crystal, system, method, remark, result
amorphous InGaZnO4, "O atom (bonded to 2 In, 1 Ga and 1 Zn; 3.62 Å from the defect) at interstitial H (charge -1; as a hydroxyl; nearest metals Zn at 2.4 Å, Ga at 2.5 Å, Ga at 2.7 Å, Zn at 2.9 Å and Zn at 2.9 Å)", r2SCAN, "such values missed their lab check; a learned potential made the glass; it may ionize in a larger cell; metals trap two of the electrons, and in HSE06 such forms are almost never as stable as charge +1", C_Q (e²qQ/h) of ¹⁷O 3.45 MHz; ηQ 0.10
α-cristobalite SiO₂ cut along the (101) plane and hydroxylated to 4.9 Q³ Si–OH groups per nm², "etch step (*O)HfF3 + HF(g) + H2O(g) → *OH + HfF4(g) + H2O(g) (HF breaking the last Hf-O back bond, with H2O as the proton's relay; once the site has reacted with 2 HF; Hf in place of the reacting Si atom; the site also has a dative bond to *OH), 1.63 nm² cell", r²SCAN+rVV10, "a lower adsorbed state, with the proton already passed, may exist; the reference surface relaxed to a lower form", zero-point contribution to the pre-reaction co-adsorption energy of the two molecules 0.20 eV
a Ga dangling bond (backed by three As) near the interface of Al2O3 on In0.5Ga0.5As(110), "0.8 Å into the In0.5Ga0.5As from interface 2, the lower (110) face of In0.5Ga0.5As against Al2O3", HSE06, one site in one model; shallow levels aren't counted, charge state stable throughout the band gap of In₀.₅Ga₀.₅As 1 e
"Si₂H₆ on Mo(110) precovered with 0.5 ML O in threefold hollow sites, (2×1) cell", "coverage 0.89 per nm², intact", RPBE, "partly dissociated, with a bond stretched by over 18%", shortest bond from adsorbate Si to surface Mo 2.59 Å
gaseous Rh(C2H4)2(CH3), -, ωB97X-D3(BJ), -, dipole moment μ 0.88 D
"hydroxylated monoclinic HfO2(-111), with 2.3 terminal OH and 2.3 bridging OH per nm²", "surface O atom (bonded to 3 Hf, and to Mg of the adsorbate; 1.2 Å below the adsorbate-free surface's top heavy atom) beside intact adsorbed MgCp2, coverage 0.76 per nm²", r²SCAN on r²SCAN+rVV10 geometries, "partly dissociated, with a bond stretched by over 18%", atoms-in-molecules (AIM) charge on O in the ground state -1.42 e; q_Bader(O) with the core hole (hole charge included) -0.86 e
surface-hydroxylated (0001) α-Al₂O₃ (areal density of bridging OH = 15.3 nm⁻²), "C atom (in C8H11O2Si; bonded to H and 2 C; one of 5 alike) of the adsorbed product of the step O-H* + SiPh(OMe)3 → O-SiPh(OMe)2* + MeOH, coverage 0.73 per nm²", r²SCAN+rVV10, the product may have lower forms, interatomic distance between bonded C and H atoms 1.09 Å; d_min(C–C) 1.39 Å; max. C-C bond distance 1.40 Å; z coordinate relative to the highest non-hydrogen atom of the slab without adsorbate 2.9 Å
gaseous TeI3⁻, "singlet, anion of: tellurium triiodide", ωB97X-D3(BJ), -, harmonic frequency 1 of 6 (lowest to highest) 47 cm⁻¹; harmonic frequency 2 of 6 (lowest to highest) 62 cm⁻¹; harmonic frequency 3 of 6 (lowest to highest) 65 cm⁻¹; harmonic frequency 4 of 6 (lowest to highest) 125 cm⁻¹; harmonic frequency 5 of 6 (lowest to highest) 146 cm⁻¹; harmonic frequency 6 of 6 (lowest to highest) 226 cm⁻¹